First-principles data

r²SCAN+rVV10 run on clean monoclinic ZrO₂(1̄11) surface, surface O atom (bonded to 2 Zr, and to C of the adsorbate; 0.1 Å above the adsorbate-free surface's top heavy atom) beside intact adsorbed Mo(CO)6, coverage 0.75 × 10¹⁴ cm⁻² finished: O-Zr bond length (min) = 2.14 Å, maximum bond distance r_max(O–Zr) = 2.32 Å, d(O–C_ads) = 1.32 Å